Q: What does r²SCAN give for P substituting for Si at the coincidence interface of C54 TiSi2(001) with N-terminated TiN(111) (substituting for Si 2.8 Å from the interface plane, one solute atom per 1.38 nm², matched at 7:19 surface cells, rotated by 4.2°, TiN strained by -3.1% and -3.6%, with a the shortest axis and c the longest) (remark: not checked against measurements; an idealized interface, with no sites tried inside the TiN; may depend strongly on the coverage)?
A: The segregation energy from a substitutional site in bulk TiSi2 (negative if bound) is -0.20 eV.